Relaxed structures from a DFT study of interstitial Ta at the 90° Shockley partial in Si (Fd-3m)

They can include metastable forms and reference structures, such as a clean host or a free molecule. Learned potentials proposed many of the starting structures, and made any amorphous part.

The defect in the dipole's cell (Si576Ta, charge -1), relaxed in r2SCAN:
577
Lattice="18.8433 -18.9121 -0.0004 21.0148 18.9121 -0.0003 0 0 15.3992" pbc="T T T"
Si 16.444 -13.001 0.039
Si 23.081 -12.988 0.044
Si 18.661 -12.208 0.036
Si 25.252 -12.152 0.038
Si 11.928 -9.852 0.026
Si 7.476 -6.654 0.046
Si 9.707 -5.788 0.043
Si 30.704 5.843 0.022
Si 32.952 6.659 0.039
Si 26.25 9.064 0.001
Si 28.492 9.859 0.025
Si 15.179 12.152 0.029
Si 21.755 12.212 0.034
Si 17.349 12.992 0.035
Si 23.969 13.003 0.045
Si 21.002 -16.15 0.096
Si 16.533 -15.361 0.076
Si 9.698 -3.371 0.065
Si 31.868 -3.095 0.084
Si 5.069 -2.745 0.104
Si 35.336 2.735 0.086
Si 8.644 2.9 0.128
Si 30.73 3.463 0.077
Si 4.335 3.571 0.099
Si 17.254 15.343 0.084
Si 23.873 15.362 0.086
Si 19.426 16.159 0.09
Si 37.949 -0.395 0.17
Si 2.48 0.405 0.184
Si 35.69 0.387 0.223
Si 4.738 -0.389 0.255
Si 9.091 0.622 0.53
Si 31.345 -0.949 0.663
Si 11.36 0.629 1.424
Si 29.052 -0.485 1.659
Si 15.744 -0.398 1.695
Si 26.461 -3.565 1.825
Si 13.152 -3.475 1.824
Si 19.908 -3.544 1.834
Si 28.665 -2.814 1.793
Si 15.453 -2.744 1.822
Si 22.144 -2.735 1.83
Si 22.395 -0.382 1.785
Si 18.006 0.389 1.762
Si 24.645 0.417 1.753
Si 18.283 2.737 1.82
Si 24.952 2.766 1.847
Si 11.772 2.911 1.785
Si 20.517 3.547 1.836
Si 13.987 3.595 1.805
Si 14.05 5.934 1.844
Si 15.288 -9.85 1.925
Si 21.948 -9.842 1.919
Si 28.519 -9.794 1.869
Si 17.521 -9.061 1.916
Si 24.144 -9.03 1.911
Si 30.736 -6.781 1.867
Si 17.56 -6.697 1.877
Si 24.172 -6.685 1.875
Si 13.087 -5.856 1.877
Si 19.794 -5.904 1.871
Si 26.378 -5.906 1.855
Si 27.234 3.537 1.887
Si 20.628 5.906 1.871
Si 27.312 5.901 1.91
Si 16.259 6.693 1.866
Si 22.859 6.703 1.882
Si 9.683 6.802 1.862
Si 16.285 9.035 1.905
Si 22.897 9.065 1.917
Si 11.902 9.814 1.868
Si 18.479 9.848 1.916
Si 25.127 9.855 1.93
Si 17.683 -16.146 2.01
Si 19.882 -15.35 2.011
Si 13.075 -13.043 1.973
Si 19.781 -12.994 1.966
Si 15.305 -12.225 1.96
Si 21.979 -12.197 1.962
Si 10.813 -9.027 1.954
Si 10.829 -6.621 1.957
Si 32.936 -6.033 1.981
Si 6.32 -5.883 1.976
Si 6.249 -3.511 2.014
Si 35 -2.772 2.018
Si 8.47 -2.647 2.026
Si 31.935 2.642 2.003
Si 5.436 2.772 2.033
Si 34.166 3.49 2.004
Si 7.564 3.665 2.04
Si 7.505 5.996 1.969
Si 29.581 6.631 1.961
Si 29.607 9.036 1.952
Si 18.445 12.202 1.956
Si 25.107 12.224 1.963
Si 20.642 13.001 1.964
Si 20.54 15.357 2.008
Si 22.735 16.155 2.018
Si 32.897 -3.716 2.056
Si 1.41 -0.397 2.101
Si 39.015 0.406 2.092
Si 34.607 -0.425 2.158
Si 5.809 0.425 2.202
Si 8.088 -0.309 2.387
Si 32.295 0.266 2.352
Si 12.375 -0.304 3.42
Si 27.953 0.341 3.561
Si 14.669 0.404 3.596
Si 29.64 -3.726 3.734
Si 25.425 -2.738 3.742
Si 12.029 -2.647 3.741
Si 19.076 -0.404 3.699
Si 25.695 -0.389 3.668
Si 21.324 0.409 3.715
Si 14.993 2.748 3.723
Si 17.218 3.529 3.748
Si 10.768 3.759 3.736
Si 18.636 -9.845 3.846
Si 25.226 -9.819 3.84
Si 14.166 -9.054 3.846
Si 20.851 -9.05 3.839
Si 27.422 -9.043 3.797
Si 14.199 -6.671 3.807
Si 20.886 -6.692 3.802
Si 27.427 -6.722 3.782
Si 29.643 -6.034 3.778
Si 16.454 -5.905 3.797
Si 23.1 -5.886 3.795
Si 16.556 -3.542 3.754
Si 23.207 -3.531 3.761
Si 18.819 -2.755 3.756
Si 28.365 2.674 3.781
Si 21.594 2.76 3.764
Si 23.849 3.554 3.772
Si 17.324 5.883 3.785
Si 23.961 5.917 3.807
Si 10.775 6.065 3.776
Si 12.995 6.74 3.774
Si 19.536 6.694 3.799
Si 26.208 6.707 3.832
Si 13 9.061 3.795
Si 19.573 9.052 3.835
Si 15.207 9.807 3.841
Si 21.786 9.851 3.846
Si 21.004 -16.149 3.944
Si 16.548 -15.355 3.931
Si 16.45 -12.995 3.891
Si 23.081 -12.989 3.893
Si 18.665 -12.205 3.885
Si 25.253 -12.153 3.887
Si 11.927 -9.856 3.877
Si 7.476 -6.651 3.896
Si 9.708 -5.786 3.893
Si 9.699 -3.37 3.915
Si 31.775 -2.882 3.948
Si 35.353 2.743 3.942
Si 30.706 3.361 3.899
Si 4.337 3.571 3.947
Si 30.711 5.783 3.885
Si 32.941 6.654 3.892
Si 26.246 9.078 3.86
Si 28.492 9.862 3.878
Si 15.185 12.133 3.894
Si 21.758 12.211 3.883
Si 17.347 12.994 3.887
Si 23.971 13.004 3.893
Si 17.252 15.349 3.937
Si 23.877 15.362 3.933
Si 19.427 16.157 3.94
Si 5.072 -2.743 3.951
Si 37.941 -0.4 4.018
Si 2.49 0.407 4.028
Si 8.642 2.899 3.978
Si 4.744 -0.388 4.101
Si 35.674 0.385 4.067
Si 31.298 -0.605 4.347
Si 9.09 0.621 4.379
Si 11.358 0.628 5.274
Si 29.046 -0.597 5.353
Si 15.744 -0.398 5.549
Si 22.395 -0.382 5.641
Si 18.006 0.388 5.62
Si 24.644 0.414 5.606
Si 11.771 2.911 5.635
Si 28.52 -9.792 5.72
Si 30.736 -6.778 5.713
Si 17.562 -6.693 5.728
Si 24.169 -6.688 5.725
Si 13.087 -5.856 5.728
Si 19.796 -5.901 5.723
Si 26.375 -5.917 5.705
Si 26.439 -3.578 5.674
Si 13.153 -3.475 5.675
Si 19.907 -3.543 5.688
Si 28.654 -2.89 5.654
Si 15.454 -2.744 5.674
Si 22.142 -2.735 5.684
Si 18.279 2.737 5.673
Si 24.956 2.759 5.69
Si 20.51 3.547 5.691
Si 27.255 3.502 5.704
Si 13.985 3.596 5.655
Si 14.048 5.935 5.696
Si 20.625 5.906 5.723
Si 27.325 5.879 5.743
Si 16.261 6.683 5.716
Si 22.856 6.704 5.734
Si 9.683 6.803 5.713
Si 11.903 9.817 5.717
Si 13.087 -13.024 5.822
Si 19.784 -12.992 5.817
Si 15.314 -12.213 5.811
Si 21.982 -12.196 5.812
Si 15.293 -9.842 5.776
Si 21.948 -9.841 5.769
Si 17.525 -9.057 5.767
Si 10.813 -9.027 5.803
Si 24.144 -9.032 5.762
Si 10.829 -6.621 5.806
Si 32.922 -5.988 5.803
Si 6.319 -5.878 5.825
Si 7.505 5.997 5.819
Si 29.59 6.629 5.798
Si 16.291 9.02 5.754
Si 29.608 9.035 5.801
Si 22.896 9.067 5.769
Si 18.48 9.846 5.763
Si 25.123 9.865 5.785
Si 18.45 12.2 5.802
Si 25.105 12.231 5.816
Si 20.646 13 5.813
Si 17.695 -16.143 5.861
Si 19.89 -15.347 5.862
Si 32.86 -3.654 5.857
Si 6.248 -3.507 5.864
Si 34.991 -2.763 5.866
Si 8.47 -2.645 5.876
Si 1.422 -0.397 5.941
Si 39.033 0.411 5.925
Si 31.947 2.65 5.851
Si 5.434 2.772 5.885
Si 34.172 3.514 5.853
Si 7.562 3.665 5.891
Si 20.548 15.356 5.853
Si 22.741 16.155 5.864
Si 34.62 -0.415 6.024
Si 5.807 0.426 6.053
Si 8.086 -0.308 6.238
Si 32.329 0.309 6.189
Si 12.372 -0.305 7.27
Si 28.058 0.317 7.354
Si 14.665 0.403 7.446
Si 25.759 -0.385 7.489
Si 27.423 -9.041 7.648
Si 27.429 -6.721 7.635
Si 29.648 -6.042 7.633
Si 16.457 -5.903 7.648
Si 23.106 -5.881 7.647
Si 29.656 -3.738 7.603
Si 16.559 -3.54 7.606
Si 23.216 -3.524 7.613
Si 18.823 -2.754 7.611
Si 25.438 -2.731 7.596
Si 12.028 -2.647 7.59
Si 19.084 -0.402 7.556
Si 21.338 0.407 7.574
Si 14.989 2.747 7.573
Si 28.387 2.668 7.61
Si 21.601 2.76 7.611
Si 17.213 3.528 7.599
Si 23.859 3.553 7.619
Si 10.769 3.761 7.586
Si 17.323 5.881 7.637
Si 10.776 6.066 7.626
Si 12.994 6.746 7.626
Si 19.534 6.695 7.65
Si 12.998 9.069 7.647
Si 16.456 -12.989 7.741
Si 23.081 -12.988 7.744
Si 18.671 -12.2 7.736
Si 25.253 -12.153 7.738
Si 11.93 -9.85 7.727
Si 18.641 -9.84 7.697
Si 25.227 -9.819 7.692
Si 14.169 -9.049 7.697
Si 20.856 -9.045 7.69
Si 14.201 -6.668 7.658
Si 20.892 -6.687 7.653
Si 7.474 -6.647 7.743
Si 9.707 -5.786 7.743
Si 30.722 3.386 7.738
Si 30.712 5.802 7.733
Si 23.963 5.916 7.654
Si 26.214 6.693 7.668
Si 32.946 6.663 7.741
Si 19.572 9.053 7.685
Si 26.249 9.071 7.701
Si 15.206 9.813 7.673
Si 21.785 9.853 7.697
Si 28.49 9.87 7.721
Si 15.183 12.141 7.708
Si 21.758 12.212 7.734
Si 17.351 12.992 7.729
Si 23.97 13.008 7.745
Si 21.001 -16.149 7.798
Si 16.554 -15.348 7.779
Si 9.698 -3.37 7.765
Si 31.794 -2.897 7.798
Si 5.072 -2.743 7.802
Si 35.361 2.757 7.789
Si 8.643 2.901 7.829
Si 4.335 3.571 7.8
Si 17.261 15.345 7.772
Si 23.876 15.366 7.785
Si 19.434 16.159 7.78
Si 37.98 -0.393 7.852
Si 2.484 0.406 7.88
Si 35.739 0.405 7.895
Si 4.741 -0.388 7.953
Si 31.335 -0.617 8.161
Si 9.088 0.623 8.23
Si 11.357 0.629 9.124
Si 29.1 -0.58 9.213
Si 15.741 -0.398 9.397
Si 26.46 -3.563 9.529
Si 13.151 -3.474 9.524
Si 19.918 -3.539 9.54
Si 28.678 -2.869 9.513
Si 15.452 -2.744 9.523
Si 22.159 -2.73 9.539
Si 22.443 -0.381 9.487
Si 18.002 0.389 9.467
Si 24.718 0.407 9.455
Si 18.278 2.738 9.521
Si 24.97 2.758 9.532
Si 11.771 2.911 9.485
Si 20.51 3.549 9.535
Si 27.262 3.5 9.538
Si 13.985 3.597 9.506
Si 14.048 5.936 9.545
Si 15.297 -9.838 9.626
Si 21.951 -9.839 9.621
Si 28.521 -9.79 9.571
Si 17.529 -9.053 9.617
Si 24.147 -9.027 9.613
Si 30.736 -6.765 9.577
Si 17.567 -6.69 9.579
Si 24.177 -6.681 9.576
Si 32.939 -6.023 9.634
Si 13.087 -5.855 9.578
Si 19.802 -5.898 9.574
Si 26.383 -5.905 9.558
Si 20.626 5.908 9.571
Si 27.328 5.877 9.582
Si 16.259 6.691 9.563
Si 22.857 6.705 9.581
Si 29.583 6.652 9.636
Si 9.684 6.805 9.563
Si 16.287 9.031 9.596
Si 29.603 9.049 9.643
Si 22.896 9.067 9.617
Si 11.901 9.826 9.574
Si 18.48 9.847 9.612
Si 25.126 9.858 9.629
Si 17.683 -16.143 9.718
Si 19.882 -15.348 9.715
Si 13.092 -13.017 9.671
Si 19.784 -12.992 9.669
Si 15.318 -12.209 9.661
Si 21.982 -12.194 9.663
Si 10.813 -9.024 9.652
Si 10.829 -6.62 9.656
Si 6.319 -5.88 9.676
Si 32.906 -3.707 9.671
Si 6.247 -3.509 9.715
Si 35.015 -2.77 9.7
Si 8.469 -2.646 9.726
Si 31.961 2.66 9.678
Si 5.435 2.773 9.735
Si 34.179 3.523 9.703
Si 7.563 3.666 9.741
Si 7.505 5.998 9.67
Si 18.448 12.201 9.65
Si 25.106 12.227 9.664
Si 20.643 13.003 9.662
Si 20.544 15.359 9.702
Si 22.738 16.157 9.716
Si 1.417 -0.395 9.799
Si 34.695 -0.414 9.827
Si 39.026 0.411 9.786
Si 32.451 0.327 9.919
Si 5.805 0.426 9.904
Si 8.085 -0.308 10.089
Si 12.372 -0.304 11.12
Si 28.158 0.331 11.266
Si 14.665 0.404 11.296
Si 12.027 -2.647 11.441
Si 19.087 -0.404 11.395
Si 25.832 -0.378 11.357
Si 21.342 0.406 11.404
Si 14.992 2.748 11.422
Si 28.385 2.686 11.449
Si 17.216 3.533 11.449
Si 10.769 3.76 11.436
Si 18.64 -9.842 11.548
Si 25.231 -9.813 11.542
Si 14.168 -9.05 11.546
Si 20.856 -9.044 11.541
Si 27.426 -9.033 11.499
Si 14.201 -6.669 11.507
Si 20.898 -6.685 11.504
Si 27.437 -6.711 11.487
Si 29.645 -6 11.493
Si 16.455 -5.903 11.497
Si 23.114 -5.874 11.498
Si 29.671 -3.683 11.481
Si 16.557 -3.541 11.454
Si 23.238 -3.517 11.467
Si 18.82 -2.754 11.456
Si 25.467 -2.718 11.457
Si 21.597 2.759 11.453
Si 30.699 3.42 11.541
Si 23.852 3.551 11.454
Si 17.322 5.889 11.486
Si 23.963 5.914 11.499
Si 10.776 6.065 11.476
Si 12.994 6.744 11.475
Si 19.536 6.696 11.499
Si 26.215 6.689 11.51
Si 12.999 9.066 11.496
Si 19.571 9.054 11.534
Si 26.249 9.067 11.548
Si 15.207 9.811 11.525
Si 21.785 9.853 11.546
Si 21.003 -16.148 11.647
Si 16.53 -15.357 11.637
Si 16.45 -12.996 11.592
Si 23.083 -12.986 11.594
Si 18.666 -12.203 11.587
Si 25.255 -12.149 11.589
Si 11.93 -9.851 11.576
Si 7.474 -6.649 11.596
Si 9.706 -5.786 11.593
Si 9.698 -3.37 11.616
Si 31.854 -2.946 11.587
Si 4.336 3.573 11.649
Si 30.711 5.82 11.554
Si 32.946 6.664 11.59
Si 28.49 9.866 11.572
Si 15.186 12.136 11.561
Si 21.755 12.213 11.583
Si 17.351 12.992 11.58
Si 23.969 13.004 11.594
Si 17.262 15.344 11.623
Si 23.873 15.363 11.635
Si 19.432 16.161 11.633
Si 5.069 -2.744 11.653
Si 37.957 -0.392 11.714
Si 2.483 0.407 11.733
Si 35.327 2.745 11.657
Si 8.643 2.9 11.678
Si 31.482 -0.665 11.795
Si 4.739 -0.388 11.804
Si 35.702 0.394 11.766
Si 9.088 0.622 12.08
Si 11.357 0.629 12.974
Si 29.44 -0.376 13.101
Si 15.745 -0.397 13.244
Si 22.419 -0.382 13.325
Si 18.008 0.39 13.311
Si 24.683 0.412 13.267
Si 11.772 2.911 13.335
Si 28.521 -9.792 13.419
Si 30.735 -6.769 13.419
Si 17.561 -6.697 13.427
Si 24.197 -6.661 13.426
Si 13.086 -5.856 13.427
Si 19.795 -5.903 13.421
Si 26.408 -5.866 13.407
Si 13.152 -3.475 13.374
Si 19.91 -3.543 13.384
Si 26.545 -3.512 13.377
Si 15.453 -2.743 13.371
Si 22.147 -2.734 13.379
Si 28.756 -2.69 13.38
Si 31.845 2.597 13.444
Si 18.283 2.739 13.37
Si 24.95 2.761 13.372
Si 20.517 3.548 13.385
Si 27.23 3.498 13.366
Si 13.986 3.596 13.355
Si 14.05 5.935 13.394
Si 20.628 5.907 13.42
Si 27.315 5.872 13.431
Si 16.259 6.694 13.416
Si 22.86 6.703 13.43
Si 9.684 6.804 13.412
Si 11.901 9.823 13.419
Si 13.068 -13.057 13.519
Si 19.785 -12.99 13.518
Si 15.298 -12.231 13.509
Si 21.984 -12.189 13.512
Si 15.286 -9.854 13.475
Si 21.957 -9.832 13.469
Si 17.519 -9.063 13.466
Si 10.812 -9.028 13.501
Si 24.155 -9.013 13.461
Si 10.828 -6.622 13.506
Si 32.939 -6.026 13.489
Si 6.318 -5.882 13.527
Si 32.92 -3.708 13.502
Si 7.506 5.997 13.519
Si 29.576 6.634 13.472
Si 16.285 9.036 13.453
Si 29.604 9.038 13.496
Si 22.896 9.066 13.467
Si 18.479 9.848 13.464
Si 25.127 9.855 13.479
Si 18.446 12.202 13.503
Si 25.106 12.224 13.514
Si 20.642 13.003 13.514
Si 17.687 -16.144 13.562
Si 19.885 -15.347 13.562
Si 6.247 -3.51 13.566
Si 35.021 -2.767 13.559
Si 8.468 -2.647 13.577
Si 39.019 0.408 13.639
Si 5.435 2.772 13.584
Si 34.094 3.467 13.572
Si 7.563 3.665 13.591
Si 20.539 15.358 13.556
Si 22.734 16.155 13.567
Si 1.412 -0.397 13.65
Si 34.635 -0.421 13.713
Si 32.352 0.251 13.71
Si 5.805 0.425 13.755
Si 8.085 -0.309 13.939
Si 12.374 -0.305 14.969
Si 14.668 0.404 15.144
Ta 30.298 0.989 15.132
Si 19.084 -0.403 15.244
Si 25.67 -0.424 15.203
Si 27.86 0.385 15.231
Si 27.422 -9.041 15.346
Si 20.887 -6.695 15.35
Si 27.428 -6.721 15.333
Si 29.638 -6.028 15.336
Si 16.454 -5.905 15.346
Si 23.1 -5.89 15.343
Si 29.654 -3.718 15.295
Si 16.557 -3.542 15.303
Si 23.208 -3.538 15.306
Si 18.82 -2.755 15.304
Si 25.434 -2.767 15.285
Si 12.028 -2.647 15.29
Si 21.336 0.408 15.253
Si 14.993 2.748 15.271
Si 28.254 2.737 15.338
Si 21.605 2.76 15.307
Si 17.217 3.532 15.298
Si 23.864 3.552 15.314
Si 10.77 3.76 15.285
Si 17.323 5.888 15.336
Si 10.777 6.066 15.325
Si 12.996 6.744 15.323
Si 19.537 6.696 15.349
Si 13 9.065 15.343
Si 18.635 -9.848 15.395
Si 25.227 -9.818 15.39
Si 14.167 -9.053 15.395
Si 20.85 -9.052 15.388
Si 14.2 -6.671 15.356
Si 23.964 5.914 15.352
Si 26.217 6.686 15.368
Si 19.572 9.054 15.385
Si 15.204 9.822 15.383
Si 21.785 9.852 15.396
